{"compound": "Ba5Bi2OSe", "space_group": "P4/mmm", "system": "Se-site Br (Br(Se)), on 1 of 4 sublattice sites", "method": "DFT (PBEsol)", "calculated widest gap in the density of states around EF [eV]": 0.330, "calculated E_gap (HOMO-LUMO) [eV]": 0.000}
{"compound": "KLiZnO2", "space_group": "C2/m", "system": "Zn-site Al (Al(Zn)), on 1 of 6 sublattice sites", "method": "HSE06 hybrid DFT", "calculated widest gap in the density of states around EF [eV]": 3.704, "calculated E_gap (HOMO-LUMO) [eV]": 0.000}
{"compound": "Al2CO", "space_group": "P-4m2", "system": "neutral O vacancy, 32-atom cell", "method": "evGW0@r2SCAN", "calculated widest gap in the density of states around EF [eV]": 2.141, "calculated E_gap (HOMO-LUMO) [eV]": 2.141}
{"compound": "Sr3Ca5LuAs6", "space_group": "C2/m", "system": "close pair", "method": "HSE06 hybrid DFT", "calculated widest gap in the density of states around EF [eV]": 1.919}
{"compound": "Ba3NiO4", "space_group": "R-3c", "system": "Si substituting for O (next to 1 Ni), 6.25% Si", "method": "r2SCAN meta-GGA", "calculated widest gap in the density of states around EF [eV]": 0.590, "calculated E_gap (HOMO-LUMO) [eV]": 0.590}
{"compound": "In2AlBSb4", "space_group": "Pmm2", "method": "LC-ωPBE+SOC", "calculated widest gap in the density of states around EF [eV]": 4.290, "calculated E_gap (HOMO-LUMO) [eV]": 4.290}
{"compound": "ilmenite-type magnesium metasilicate", "system": "Si-site As (As(Si)), on 1 of 8 sublattice sites", "method": "r2SCAN meta-GGA", "calculated widest gap in the density of states around EF [eV]": 3.206, "calculated E_gap (HOMO-LUMO) [eV]": 0.707, "expt.": "undoped MgSiO3 (enstatite, Pbca): band gap 8.8 eV (300 K, normal-incidence specular reflectance)"}
{"compound": "Mg4P6N12S", "space_group": "I-43m", "system": "Mg-site Cd (Cd(Mg)), on 1 of 8 sublattice sites", "method": "HSE06 hybrid DFT", "calculated widest gap in the density of states around EF [eV]": 5.850, "calculated E_gap (HOMO-LUMO) [eV]": 5.850}
{"compound": "Cs3H2F", "space_group": "I4/mmm", "system": "F-site Cl (Cl(F)), on 1 of 5 sublattice sites", "method": "HSE06 hybrid DFT", "calculated widest gap in the density of states around EF [eV]": 3.691, "calculated E_gap (HOMO-LUMO) [eV]": 3.691}
{"compound": "GaAlBN3", "space_group": "Cc", "system": "neutral B vacancy (V(B)), supercell of 36 atoms", "method": "GW (G₀W₀@r2SCAN)", "remark": "doubtful: the cell, or its vacuum, may be too small for this result", "calculated widest gap in the density of states around EF [eV]": 1.930, "calculated E_gap (HOMO-LUMO) [eV]": 1.214}
{"compound": "nickel orthosilicate (Ni2SiO4)", "space_group": "Fd-3m", "system": "Ni-site Te (Te(Ni)), on 1 of 8 sublattice sites", "method": "SCAN+rVV10", "calculated widest gap in the density of states around EF [eV]": 0.508, "calculated E_gap (HOMO-LUMO) [eV]": 0.508}
{"compound": "SrPb2Te3", "space_group": "P-3m1", "system": "neutral Te vacancy (next to 3 Pb and 3 Sr), 24-atom cell", "method": "GW (G₀W₀@r2SCAN)", "calculated widest gap in the density of states around EF [eV]": 1.122, "calculated E_gap (HOMO-LUMO) [eV]": 1.122}
{"compound": "Ba3Hf2MnO9", "space_group": "P-3m1", "system": "neutral Ba vacancy (V(Ba)) (site 2 of 2), supercell of 30 atoms", "method": "HSE06 hybrid DFT", "remark": "doubtful: the moment doesn't fit the electron count, so bands are partly filled on this k-mesh", "calculated widest gap in the density of states around EF [eV]": 2.615, "calculated E_gap (HOMO-LUMO) [eV]": 0.000, "total magnetization of the cell [Bohr magnetons]": 5, "highest spin magnetic moment among all atomic sites [Bohr magnetons]": 2.904}
{"compound": "K2H6CoP2O8", "space_group": "C2/m", "system": "O-site N (N(O)) (2-fold site), on 1 of 16 sublattice sites", "method": "HSE06 hybrid DFT", "calculated widest gap in the density of states around EF [eV]": 2.371, "calculated E_gap (HOMO-LUMO) [eV]": 2.371, "total magnetization of the cell [Bohr magnetons]": 5, "highest spin magnetic moment among all atomic sites [Bohr magnetons]": 2.726}
{"compound": "W2Mo2Se5Te3", "space_group": "Pm", "system": "neutral Mo on the W site (Mo(W)) (next to 5 Se and 1 Te), supercell of 24 atoms", "method": "DFT-LDA", "calculated widest gap in the density of states around EF [eV]": 0.775, "calculated E_gap (HOMO-LUMO) [eV]": 0.775}
{"compound": "Na16SbSe15", "space_group": "P3m1", "method": "HISS", "calculated widest gap in the density of states around EF [eV]": 0.535, "calculated E_gap (HOMO-LUMO) [eV]": 0.000, "highest spin magnetic moment among all atomic sites [Bohr magnetons]": 0.335}
{"compound": "Mg3Nb6O11", "space_group": "P-3m1", "system": "Mg-site Er (Er(Mg)) (4-fold site), on 1 of 6 sublattice sites", "method": "r2SCANh", "calculated widest gap in the density of states around EF [eV]": 0.677, "calculated E_gap (HOMO-LUMO) [eV]": 0.000}
{"compound": "Ga4Al3P7", "space_group": "Imm2", "method": "HSE06 hybrid DFT", "calculated widest gap in the density of states around EF [eV]": 2.275, "calculated E_gap (HOMO-LUMO) [eV]": 2.275}
{"compound": "Cd2HgSeTe2", "space_group": "Cm", "method": "evGW0@r2SCAN", "calculated widest gap in the density of states around EF [eV]": 0.683, "calculated E_gap (HOMO-LUMO) [eV]": 0.683}
{"compound": "Ga3Al4P2As5", "space_group": "R3m", "system": "neutral As on the Ga site (As(Ga)) (site 3 of 3), supercell of 56 atoms", "method": "HSE06 hybrid DFT", "calculated widest gap in the density of states around EF [eV]": 0.375, "calculated E_gap (HOMO-LUMO) [eV]": 0.375}
{"compound": "Rb6HgS4", "space_group": "P63mc", "method": "DD-RSH-CAM", "calculated widest gap in the density of states around EF [eV]": 3.612, "calculated E_gap (HOMO-LUMO) [eV]": 3.612}
{"compound": "Mo4S4Se3Te", "space_group": "Cm", "system": "neutral Te on the Mo site (Te(Mo)) (site 1 of 4), supercell of 24 atoms", "method": "rVV10", "calculated widest gap in the density of states around EF [eV]": 0.356, "calculated E_gap (HOMO-LUMO) [eV]": 0.025}
{"compound": "ZrNbO4F", "space_group": "P2221", "system": "O-site S (S(O)) (next to 1 Nb), on 1 of 16 sublattice sites", "method": "DD-PBE0", "calculated widest gap in the density of states around EF [eV]": 3.819, "calculated E_gap (HOMO-LUMO) [eV]": 3.819}
{"compound": "Na2PbMnCl6", "space_group": "R3", "system": "neutral Cl interstitial, 30-atom cell", "method": "HSE06 hybrid DFT", "calculated widest gap in the density of states around EF [eV]": 2.095, "calculated E_gap (HOMO-LUMO) [eV]": 1.387, "total magnetization of the cell [Bohr magnetons]": 14, "highest spin magnetic moment among all atomic sites [Bohr magnetons]": 4.607}